| crystal | space group | functional | largest principal effective mass of holes [m_e] | splitting between the top two valence bands at the VBM [eV] | minimum interband spacing to the next-higher band over near-edge electron states [eV] | minimum energy spacing between the highest and second-highest valence bands near the band edge [eV] | average in-plane electron effective mass (r2SCAN) [m_e] |
|---|---|---|---|---|---|---|---|
| ordered GaSe0.5S0.5 | #186 | r²SCAN | 1.93 | 0.90 | 0.25 | 0.78 | 0.40 |